DFT results

- hexagonal NiSi9 (space group P63/mmc): DFT (r2SCAN) magnetization M 0.0 μ_B/atom